Computed values

optB88-vdW gives C5H13Cl3N2Mg (space group P21, monoclinic) (remark: doubtful: it includes the strain energy of another functional's geometry) a formation energy of -0.57 eV/atom. optB88-vdW predicts that Mn2N (dimanganese nitride) (space group P63/mmc, hexagonal) has a formation energy of -0.45 eV/atom.